Calculated properties

| Formula | Symmetry | Functional | Result |
|---|---|---|---|
| CsLiThBr6 (cesium lithium thorium bromide) | P-31c, No. 163 | r²SCAN+rVV10 | nearest neighbours (Li–Br) 2.75 Å; nearest neighbours (Th–Br) 2.84 Å; nearest neighbours (Cs–Br) 3.57 Å |
| Y12Cu5In intermetallic | Immm, No. 71 | r²SCAN | nearest neighbours (Cu–Cu) 2.44 Å; nearest neighbours (Y–Cu) 2.77 Å; nearest neighbours (Y–In) 3.36 Å |
| HfRhAu | P4/nmm | r²SCAN | nearest neighbours (Hf–Rh) 2.70 Å; nearest neighbours (Rh–Au) 2.80 Å |
| C2H8N8O6 | P-1, No. 2 | r²SCAN+rVV10 | nearest neighbours (H–O) 1.01 Å; nearest neighbours (H–N) 1.03 Å; nearest neighbours (O–N) 1.24 Å; nearest neighbours (N–N) 1.30 Å; nearest neighbours (C–N) 1.35 Å |
| La2Pd3ZnAs4 (lanthanum palladium zinc arsenide) | P-4m2, No. 115 | r²SCAN | nearest neighbours (Pd–As) 2.49 Å; nearest neighbours (Zn–As) 2.60 Å; nearest neighbours (La–As) 3.30 Å |
| Cu4Au3Zn intermetallic | Immm, No. 71 | r²SCAN | nearest neighbours (Cu–Cu) 2.54 Å; nearest neighbours (Cu–Au) 2.64 Å; nearest neighbours (Au–Zn) 2.67 Å |
| La2RhPd3Sn4 intermetallic | P-4m2, No. 115 | r²SCAN | nearest neighbours (Pd–Sn) 2.62 Å; nearest neighbours (Rh–Sn) 2.65 Å; nearest neighbours (La–Rh) 3.49 Å |
| Ca3Sc2ZrAs6 | C2/m | r²SCAN | nearest neighbours (Zr–As) 2.74 Å; nearest neighbours (Sc–As) 2.76 Å; nearest neighbours (Ca–As) 2.96 Å |
| C11H15N3O6S | P2_1, No. 4 | r²SCAN+rVV10 | nearest neighbours (H–O) 0.97 Å; nearest neighbours (H–N) 1.02 Å; nearest neighbours (C–H) 1.08 Å; nearest neighbours (C–O) 1.23 Å; nearest neighbours (C–N) 1.36 Å; nearest neighbours (O–S) 1.45 Å |
| La4GeP2Se | P2/m | r²SCAN+rVV10 | nearest neighbours (La–P) 3.00 Å; nearest neighbours (La–Ge) 3.07 Å; nearest neighbours (La–Se) 3.09 Å |
| Ti6RuRh5 intermetallic | Immm, No. 71 | r²SCAN | nearest neighbours (Ti–Rh) 2.59 Å; nearest neighbours (Ti–Ru) 2.66 Å |
| C2H3KN8O2 | P-1 | r²SCAN+rVV10 | nearest neighbours (N–H) 1.01 Å; nearest neighbours (O–N) 1.25 Å; nearest neighbours (C–N) 1.31 Å; nearest neighbours (N–N) 1.31 Å; nearest neighbours (K–O) 2.72 Å |